Simulation summary

Crystal & System & Functional & Remark & Mean Ni-Ni distance [Å] & Mean Ni-Zr distance [Å] & Mean Zr-Zr distance [Å] \\
\hline
amorphous Zr61Ni39 & without spin, neighbours within 0.45 Å of the summed covalent radii & r²SCAN & a learned potential made the glass & 2.61 & 2.79 & 3.32 \\